Computed values

* ordered Sn₀.₁₂₅Si₀.₈₇₅ in P4̄3m, neutral silicon on the tin site, 32-atom simulation cell, Si-rich chemical potentials: DFT-LDA ΔEf 0.02 eV
* ordered Hf₀.₂₅Zr₀.₇₅O₂ in Amm2, neutral oxygen vacancy (site 4 of 6), 24-atom supercell, referenced to the pure elements: SevenNet-l3i5 (machine-learned potential) ΔEf 5.94 eV